Na3NiH5 [Cmcm] | r²SCAN+SOC | valence spin splitting 0.00 meV | valence spin splitting coefficient α 0.00 eV Å | conduction spin splitting 0.00 meV | conduction spin splitting coefficient α 0.00 eV Å